Computed values

| Crystal | Theory | Remark | Result |
|---|---|---|---|
| a single W adatom at an A step (with a square microfacet) of Ir(111) | transition-state theory on r2SCAN+rVV10 | this method missed its lab check on barriers; the prefactor is assumed, and may be tenfold off | rate per path of descending the step by exchange (25 °C) 660 s⁻¹; rate per path of descending the step by exchange (100 °C) 58000 s⁻¹; rate per path of descending the step by exchange (250 °C) 9.4e+06 s⁻¹; rate per path of descending the step by exchange (400 °C) 1.6e+08 s⁻¹ |
| adsorbed In monomer at a type-B step (triangular microfacet) on Ag(111) | transition-state theory on RPBE with r2SCAN+rVV10's prefactor | the same calculation in r2SCAN+rVV10 missed its lab check on barriers; the prefactor is assumed, and may be tenfold off | rate per path of descending the step by exchange (25 °C) 2e+10 s⁻¹; rate per path of descending the step by exchange (100 °C) 4.3e+10 s⁻¹ |
| single Ti adatom at a close-packed step on vicinal Nb(110) | transition-state theory on PBEsol | the same calculation in r2SCAN+rVV10 missed its lab check on barriers; functionals disagree on its spin; the prefactor is assumed, and may be tenfold off | rate per path of descending the step by exchange (25 °C) 2000 s⁻¹; rate per path of descending the step by exchange (100 °C) 120000 s⁻¹; rate per path of descending the step by exchange (250 °C) 1.3e+07 s⁻¹; rate per path of descending the step by exchange (400 °C) 1.8e+08 s⁻¹ |
| adsorbed Bi monomer at a type-B step (triangular microfacet) on Pd(111) | transition-state theory on r2SCAN+rVV10 with PBEsol's prefactor | this method missed its lab check on barriers; the slab's magnetism may be an artefact; the prefactor is assumed, and may be tenfold off; only a scale, as the barrier is under 3 kT | rate per path of descending the step by exchange (400 °C) 9.5e+10 s⁻¹ |
| adsorbed Bi monomer at a type-B step (triangular microfacet) on Ti(0001) | transition-state theory on RPBE with PBEsol's prefactor | the same calculation in r2SCAN+rVV10 missed its lab check on barriers; the prefactor is assumed, and may be tenfold off; only a scale, as the barrier is under 3 kT | rate per path of descending the step by exchange (100 °C) 5.7e+10 s⁻¹; rate per path of descending the step by exchange (250 °C) 1.3e+11 s⁻¹; rate per path of descending the step by exchange (400 °C) 2e+11 s⁻¹ |
| adsorbed Al monomer at a type-B step (triangular microfacet) on Hf(0001) | transition-state theory on RPBE with PBEsol's prefactor | the same calculation in r2SCAN+rVV10 missed its lab check on barriers; the program warned about an electronic state; the prefactor is assumed, and may be tenfold off | rate per path of descending the step by exchange (25 °C) 1.3e+09 s⁻¹; rate per path of descending the step by exchange (100 °C) 7.1e+09 s⁻¹; rate per path of descending the step by exchange (250 °C) 4.7e+10 s⁻¹; rate per path of descending the step by exchange (400 °C) 1.3e+11 s⁻¹ |
| isolated rhenium adatom at a B step on Re(0001) | transition-state theory on RPBE with r2SCAN+rVV10's prefactor | the same calculation in r2SCAN+rVV10 missed its lab check on barriers; the prefactor is assumed, and may be tenfold off | rate per path of descending the step by exchange (25 °C) 0.29 s⁻¹; rate per path of descending the step by exchange (100 °C) 110 s⁻¹; rate per path of descending the step by exchange (250 °C) 110000 s⁻¹; rate per path of descending the step by exchange (400 °C) 4.6e+06 s⁻¹ |
| single Sb adatom at a close-packed step on vicinal Ta(110) | transition-state theory on RPBE with PBEsol's prefactor | the same calculation in r2SCAN+rVV10 missed its lab check on barriers; the prefactor is assumed, and may be tenfold off | rate per path of descending the step by exchange (25 °C) 0.0022 s⁻¹; rate per path of descending the step by exchange (100 °C) 2.1 s⁻¹; rate per path of descending the step by exchange (250 °C) 5500 s⁻¹; rate per path of descending the step by exchange (400 °C) 430000 s⁻¹ |
| a single Ru adatom at an A step (with a square microfacet), with Zn in every third site of its edge, of Ru(0001) | transition-state theory on PBEsol | the same calculation in r2SCAN+rVV10 missed its lab check on barriers; the adatom is metastable, as it's lower once it enters or rearranges the surface; the added element's arrangement is assumed; the prefactor is assumed, and may be tenfold off | rate per path of descending the step by exchange (25 °C) 3200 s⁻¹; rate per path of descending the step by exchange (100 °C) 210000 s⁻¹; rate per path of descending the step by exchange (250 °C) 2.4e+07 s⁻¹; rate per path of descending the step by exchange (400 °C) 3.4e+08 s⁻¹ |
| single Mg adatom at an A step (with a square microfacet) of Al(111) | transition-state theory on r2SCAN+rVV10 | this method missed its lab check on barriers; the prefactor is assumed, and may be tenfold off; only a scale, as the barrier is under 3 kT | rate per path of descending the step by exchange (250 °C) 1.2e+11 s⁻¹; rate per path of descending the step by exchange (400 °C) 2.1e+11 s⁻¹ |
| single Pd adatom at an A step (with a square microfacet) of Ni(111) | transition-state theory on r2SCAN+rVV10 with RPBE's prefactor | this method missed its lab check on barriers; the prefactor is assumed, and may be tenfold off | rate per path of descending the step by exchange (25 °C) 310000 s⁻¹; rate per path of descending the step by exchange (100 °C) 6.8e+06 s⁻¹; rate per path of descending the step by exchange (250 °C) 2.3e+08 s⁻¹; rate per path of descending the step by exchange (400 °C) 1.6e+09 s⁻¹ |
| adsorbed Sn monomer at a type-B step (triangular microfacet) on Cu(111) | transition-state theory on PBEsol with r2SCAN+rVV10's prefactor | the same calculation in r2SCAN+rVV10 missed its lab check on barriers; the prefactor is assumed, and may be tenfold off; only a scale, as the barrier is under 3 kT | rate per path of descending the step by exchange (250 °C) 1.3e+11 s⁻¹; rate per path of descending the step by exchange (400 °C) 2.1e+11 s⁻¹ |
| single Mg adatom at an A step (with a square microfacet) of Rh(111) | transition-state theory on RPBE with PBEsol's prefactor | the same calculation in r2SCAN+rVV10 missed its lab check on barriers; the prefactor is assumed, and may be tenfold off | rate per path of descending the step by exchange (25 °C) 0.090 s⁻¹; rate per path of descending the step by exchange (100 °C) 46 s⁻¹; rate per path of descending the step by exchange (250 °C) 55000 s⁻¹; rate per path of descending the step by exchange (400 °C) 2.8e+06 s⁻¹ |
| one adsorbed Zn atom at an A-type step (square, {100}-like step face) on Zn(0001) | transition-state theory on RPBE with r2SCAN+rVV10's prefactor | the same calculation in r2SCAN+rVV10 missed its lab check on barriers; the prefactor is assumed, and may be tenfold off | rate per path of descending the step by exchange (25 °C) 1.1e+09 s⁻¹; rate per path of descending the step by exchange (100 °C) 4.1e+09 s⁻¹; rate per path of descending the step by exchange (250 °C) 1.8e+10 s⁻¹ |